Computed values

Formula & Symmetry & Case & Functional & Remark & Result & experimental value \\
\hline
SbNbSe4 & - & sheet & DFT (PBEsol) & - & calculated band gap 0.00 eV & - \\
NbMoReWS$_{8}$ & Pmm2, No. 25 & +2% biaxial strain in the (010) plane, other dimensions held & GFN1-xTB (tight binding) & doubtful: it relaxed to a cell whose proportions differ from the given one's by over 8% & density of states within about 0.4 eV of the Fermi level 0.480 states/eV per atom; mean in-plane stress, positive in tension 2.494 GPa & - \\
GeSn$_{2}$C$_{2}$ & R3m, No. 160 & - & rVV10 & - & density 5.979 g/cm³; mean distance to the nearest neighbour 2.077 Å; lattice constant a 3.708 Å; lattice constant c 46.75 Å; mean distance from the Sn site to its first shell of neighbours 2.278 Å & - \\
KBaAu$_{2}$Al$_{2}$ & Cm, No. 8 & - & DFT (PBE) & - & formation energy -0.35 eV/atom & - \\
Y2Ge2O5 & P-3m1 & - & rev-vdW-DF2 & - & hole mass (harmonic mean over directions) 1.621 m_e & - \\
TaMoC2 & P-3m1 & - & DFT (PBEsol) & - & formation energy -0.13 eV/atom & - \\
zinc-blende cadmium monosulfide & F$\bar{4}$3m, No. 216 & +3% biaxial strain in the (111) plane & TPSS & - & calculated smallest direct gap 1.038 eV & unstrained CdS (cubic, F-43m): band gap = 2.5 eV (direct) \\
NaCuSe & P4/nmm, No. 129 & - & DFT (PBEsol) & - & bulk modulus 46 GPa & - \\